Calculated properties

* Mg2InTaO6 (R3): HSE06 hybrid DFT calculated direct band gap 5.64 eV, bandgap calculated with spin–orbit coupling (SOC) 5.48 eV
* NbIr3 (Pm-3m), (111) surface: r2SCAN meta-GGA E_surf 2.81 J m-2